First-principles data

Within hybrid DFT (HSE06), LiClF (I4/mmm) is found to have a theoretical minimum direct band gap of 3.025 eV. Ti6Si2BC (C2/m) ((001) biaxial strain, ε_∥ = +2%, ε_⊥ = 0) was studied in DFT (r2SCAN), where its average nearest-neighbor distance ⟨d_NN⟩ equals 2.261 angstrom, its shortest Si nearest-neighbour distance equals 2.652 angstrom and its distance from silicon to the furthest atom in its first coordination sphere equals 3.371 angstrom. Within hybrid DFT (HSE06), Sn2Ru3Nb2 (R3m) is found to have a ΔE_f of -0.54 eV per atom. CdGaPSe (R3m) was studied in rSCAN, where its average electron effective mass equals 0.09 mₑ. Within DFT (r2SCAN), MoWO6 (R3m) ((0001) biaxial strain, ε_∥ = -1.5%, ε_⊥ = 0) is found to have a strain energy of 7.637 meV/atom and a mean in-plane normal stress in the tension-positive convention of -5.603 GPa. CaRhF6 (R-3) was studied in DFT (PBEsol) (remark: doubtful), where its average volume per atom equals 15.4 A^3/atom. PNbO4 (C2/c) was studied in LAK, where its E_onset (α = 10 μm⁻¹) equals 3.244 eV, its reflectivity at 589 nm equals 14.96 %, its index of refraction n for 589 nm light equals 2.261, its k at 589 nm equals 0.000, its index of refraction n for 193 nm light equals 2.088 and its k at 193 nm equals 1.125. GaAlV6 (P-4m2) ((001) in-plane biaxial strain of -0.5%) was studied in DFT (PBEsol), where its average volume per atom equals 13.3 A^3/atom. Within RPA@r²SCAN, GeH4 (I-43m) is found to have a ΔE_f of 0.12 eV per atom. Within PET-OMAD-S (machine-learned potential), Sn2LiLu (P4/nmm) (in the LuZnSn2 lattice) is found to have an elastic constant C44 of 33.69 GPa, a Hill-averaged Poisson ratio of 0.289, a longitudinal sound velocity v_l (polycrystalline) of 3.444 km s⁻¹, a transverse wave speed c_T in a polycrystalline solid of 1.875 km s⁻¹ and an elastic-constant Debye temperature T_D of 223.1 K. AlFeRuTi (F-43m) was studied in PET-OMat-S (machine-learned potential), where its ΔE_f equals -0.58 eV per atom. Within ωB97X, ZnLiNaTe2 (P3m1) ((0001) in-plane biaxial strain of +1.5%) is found to have a theoretical minimum direct band gap of 5.745 eV. Within AM05, PtLiRbF6 (P-31c) is found to have an average volume per atom of 17.0 A^3/atom. In3Ta5 (Cmmm) was studied in PET-OMAD-S (machine-learned potential), where its average volume per atom equals 18.6 A^3/atom. Within DFT (PBEsol), CdPb2Te3 (I4/mmm) is found to have an elastic constant C33 of 115.8 GPa, an elastic constant C44 of 13.24 GPa, a Hill-averaged Poisson ratio of 0.281, a longitudinal sound velocity v_l (polycrystalline) of 3.108 km s⁻¹, a transverse wave speed c_T in a polycrystalline solid of 1.716 km s⁻¹ and an elastic-constant Debye temperature T_D of 180.4 K. C2H12Al2N2 (P21/c) was studied in r²SCAN+D4+SOC, where its theoretical minimum direct band gap equals 4.939 eV.